Calculated properties

Crystal	Symmetry	System	Theory	Result
layered RhLiO2	-	-	DFT-PBEsol	single-crystal elastic constant C33 162.6 GPa; single-crystal elastic constant C44 35.33 GPa; Poisson's ratio νH in the Hill approximation 0.328; longitudinal acoustic velocity (polycrystalline average) 5.616 km/s; vt (polycrystal) 2.844 km/s; Debye temperature from elastic wave velocities 450.8 K
Zn2SSe	P3m1	-1% (0001) biaxial strain	DFT-PBEsol	single-crystal elastic constant C33 143.9 GPa; single-crystal elastic constant C44 24.94 GPa; strain energy per atom 2.432 meV atom⁻¹; mean in-plane stress σ∥ (positive = tensile) -1.495 GPa; Poisson's ratio νH in the Hill approximation 0.322; longitudinal acoustic velocity (polycrystalline average) 4.877 km/s
GaHf2	I4/mcm	-	DFT-PBEsol	single-crystal elastic constant C33 209.8 GPa; single-crystal elastic constant C44 91.98 GPa; Poisson's ratio νH in the Hill approximation 0.275; longitudinal acoustic velocity (polycrystalline average) 4.202 km/s; vt (polycrystal) 2.342 km/s; Debye temperature from elastic wave velocities 290.6 K
Al2CuAg	P3m1	-	DFT-r2SCAN	single-crystal elastic constant C33 200.3 GPa; single-crystal elastic constant C44 34.07 GPa; orientationally averaged unscreened plasma frequency 6.709 eV; ωp (basal plane) 6.848 eV; c-axis Drude plasma frequency 6.422 eV; ρ0λ averaged over transport directions 11.75 10⁻¹⁶ Ω m²
VWC	I-4m2	-	DFT-PBEsol	single-crystal elastic constant C33 279.5 GPa; single-crystal elastic constant C44 127.6 GPa; Poisson's ratio νH in the Hill approximation 0.264; longitudinal acoustic velocity (polycrystalline average) 6.080 km/s; vt (polycrystal) 3.442 km/s; Debye temperature from elastic wave velocities 502.7 K
delafossite CuGaO2	R-3m	at 10 GPa	DFT-PBEsol	single-crystal elastic constant C33 596.6 GPa; single-crystal elastic constant C44 22.66 GPa; Poisson's ratio νH in the Hill approximation 0.367
CaMg2N2 (calcium magnesium nitride)	P-3m1	-0.8% (0001) biaxial strain	DFT-PBEsol	single-crystal elastic constant C33 175.6 GPa; single-crystal elastic constant C44 93.66 GPa; strain energy per atom 1.368 meV atom⁻¹; mean in-plane stress σ∥ (positive = tensile) -2.074 GPa; Poisson's ratio νH in the Hill approximation 0.215; longitudinal acoustic velocity (polycrystalline average) 8.494 km/s
VNbC	P3m1	on the lattice of TaNbC	DFT-PBEsol	single-crystal elastic constant C33 238.7 GPa; single-crystal elastic constant C44 33.90 GPa; orientationally averaged unscreened plasma frequency 2.314 eV; ρ0λ averaged over transport directions 25.81 10⁻¹⁶ Ω m²; (ρλ)_ab 27.00 10⁻¹⁶ Ω m²; Poisson's ratio νH in the Hill approximation 0.283
B4 magnesium selenide	-	-	DFT-PBEsol	single-crystal elastic constant C33 68.27 GPa; single-crystal elastic constant C44 13.76 GPa; Poisson's ratio νH in the Hill approximation 0.363; longitudinal acoustic velocity (polycrystalline average) 4.531 km/s; vt (polycrystal) 2.103 km/s; Debye temperature from elastic wave velocities 237.6 K
Al2GaScN4	P4mm	+1% strain applied along the [001] axis	DFT-PBEsol	single-crystal elastic constant C33 348.6 GPa; single-crystal elastic constant C44 210.0 GPa; strain energy per atom 0.815 meV atom⁻¹; uniaxial stress (+ tensile, − compressive) 2.777 GPa; Poisson's ratio νH in the Hill approximation 0.200; longitudinal acoustic velocity (polycrystalline average) 9.537 km/s
HfSiC2	P3m1	-1.6% (0001) biaxial strain	DFT-PBEsol	single-crystal elastic constant C33 274.1 GPa; single-crystal elastic constant C44 27.62 GPa; strain energy per atom 5.496 meV atom⁻¹; mean in-plane stress σ∥ (positive = tensile) -4.127 GPa; Poisson's ratio νH in the Hill approximation 0.362; longitudinal acoustic velocity (polycrystalline average) 5.848 km/s
GaBAs2	R3m	-	DFT-PBEsol	single-crystal elastic constant C33 227.3 GPa; single-crystal elastic constant C44 58.53 GPa; Poisson's ratio νH in the Hill approximation 0.217; Vickers hardness predicted by an empirical model 9.774 GPa; longitudinal acoustic velocity (polycrystalline average) 5.801 km/s; vt (polycrystal) 3.488 km/s